DFT results

tetragonal Y5InTe4(001) surface (I4/m, no. 87), 9.1 Å slab | r2SCAN+SOC | near-Fermi-level density of states (DOS, window half-width ≈ 0.2 eV): 0.376 states/eV per atom
tetragonal SnGe6Si (I-4, no. 82) | HSE06 hybrid DFT | median of the optical transition energies: 3.892 eV
tetragonal La2Zn2AsSbO2 (P4mm, no. 99), point defect In_{Zn}, 1/8 substitution | HSE06 hybrid DFT (remark: doubtful) | substitutional energy: 1.45 eV
rhombohedral MgSc2Au4Al (R-3m, no. 166), point defect Sn_{Mg}, 1/4 substitution | r2SCAN meta-GGA | substitutional energy: 0.57 eV
rhombohedral WMoS3Te (R3m, no. 160), point defect Mo_{i}^0, 24-site supercell, all Δμ = 0 relative to the elemental phases | r2SCAN+rVV10 | formation energy: 3.36 eV
monoclinic RuBiSb (P2_1/c, no. 14) | DFT (PBEsol) (remark: without LO-TO splitting) | highest Γ-point phonon frequency: 234 cm-1
CdPSe2S (C2/m), sheet, 1 layer | r2SCAN+D3(BJ)-ATM | cleavage energy Ecl: 0.22 J/m2
Cu3AgZn2Sn2S8 (P1) | r2SCAN meta-GGA | ρ: 4.636 g/cm3 | average distance from each atom to its closest neighbor: 2.314 Å | lattice constant a: 6.400 Å | unit-cell edge length b: 6.718 Å | lattice parameter c: 7.691 Å | Cu–neighbour distance averaged over the 4 closest atoms: 2.305 Å
monoclinic Ag4Zn (C2/m, no. 12), point defect Au_{Ag} (next to 8 Ag and 4 Zn), 1/28 substitution | r2SCAN meta-GGA | substitutional energy: -0.35 eV
FeCo3Pd3 (Imm2) | HSE06 hybrid DFT | total magnetic moment per atom: 1.46 μB per atom
Lu4SO7 (Cm) | DFT (PBEsol) | S-wave velocity of the polycrystalline material: 2.400 km s⁻¹ | Debye characteristic temperature from elastic data: 339.9 K
Ag2ZnCl4 (I-4), Se substituting for Cl, 12.5% Se | DFT (PBEsol) (remark: doubtful: the cells may differ in a second way, such as a distortion that only some of them made, so their differences needn't come from the stated change) | max. atomic spin moment ms: 0.351 μB
rhombohedral MgHgF2 (R-3m, no. 166) | r2SCAN meta-GGA | near-Fermi-level density of states (DOS, window half-width ≈ 0.4 eV): 0.058 states/eV per atom
FePt2 (I4/mmm), (001) surface, 11.3 Å film | MEAM (force field) | surface formation energy: 2.23 J/m2
trigonal YNiSn (P31m, no. 157) | r2SCAN+rVV10+SOC | near-Fermi-level density of states (DOS, window half-width ≈ 0.4 eV): 0.417 states/eV per atom
tetragonal Mo2VO6(001) surface (P4_2/mnm, no. 136), 12.5 Å slab | BEEF-vdW (remark: doubtful: the cell's symmetry or starting geometry may have kept it from a lower structure) | near-Fermi-level density of states (DOS, window half-width ≈ 0.2 eV): 0.513 states/eV per atom | spin polarization near EF: 37.61 % | max. atomic spin moment ms: 1.394 μB
triclinic Ag2SnGeSi2P6 (P1, no. 1) | HSE06 hybrid DFT | volume per atom: 21.0 A^3/atom
monoclinic WMoS3Se (Cm, no. 8), two-dimensional crystal, 5L | r2SCAN+D3(BJ) | average distance from each atom to its closest neighbor: 2.421 Å | vertical height h between the lowest and highest atoms: 28.53 Å | mean interlayer spacing ⟨d⟩: 6.315 Å
rhombohedral Hf2CN (R3m, no. 160), point defect V_{N}^0, 28-atom host supercell | r2SCAN meta-GGA | average nearest-neighbor outward relaxation at the defect site: 0.024 Å | largest atomic shift in the host crystal: 0.067 Å
monoclinic Ba2Cu2HfS5(010) surface (C2/m, no. 12), 3.9 Å slab | r2SCAN meta-GGA | average distance from each atom to its closest neighbor: 2.406 Å | extent of the slab's atomic coordinates along the surface normal: 2.778 Å | shortest nearest-neighbor distance: 2.178 Å
ZrV2Te6, point defect Bi_{Te} (next to 2 V and 1 Zr) in a sheet, 1/18 substitution | r2SCAN+D3(BJ)-ATM (remark: doubtful) | total spin magnetic moment of the cell: 10.18 μB
cubic TiPdZnAl(110) surface (F-43m, no. 216), 8.7 Å slab | r2SCAN meta-GGA | average distance from each atom to its closest neighbor: 2.591 Å | extent of the slab's atomic coordinates along the surface normal: 7.468 Å | shortest nearest-neighbor distance: 2.494 Å
orthorhombic Pd6Al5 (Immm, no. 71) | HSE06 hybrid DFT (remark: doubtful: it includes the strain energy of another functional's geometry) | enthalpy of formation: -0.98 eV per atom
FeCo4 (R-3m) | DFT (PBEsol) | volume per atom: 10.7 A^3/atom